First-principles data

r2SCAN+rVV10 run on Li2MgGeSe4 (space group P21) finished: density = 3.67 g/cm3, energy relative to competing phases = 6 meV/atom, cohesive energy of the solid = 3.53 eV/atom; vs observed: Li2MgGeSe4 (orthorhombic): density = 3.686 g/cm³ (single crystal, 153 K, calculated from X-ray cell)